Formula  Space group  Case  Theory  Remark  Quadrupole coupling eQVzz/h of ⁴⁷Ti [MHz]
ferroelectric orthorhombic HfO2  -  Ti replacing Hf adjacent to Y replacing Hf, charge 0, spin 1/2, about C1 symmetry, nucleus: Ti with 7 O at 1.88 to 2.29 Å, part of the defect, 2.15 Å from the atom with the most spin  r2SCAN on HSE06 geometries  not checked against measurements; a lower, rearranged state exists; the electron may be partly the host's own; the sign means little, as η is near 1  32.9
rutile TiO2  P42/mnm  Os on Ti's site, charge +3, spin 1/2, about D2h symmetry, nucleus: Ti with 6 O at 1.85 to 2.07 Å, 3.07 Å from the atom with the most spin, mean of 2 alike  DD-PBE0 on HSE06 geometries  not checked against measurements; the sign means little, as η is near 1  11.5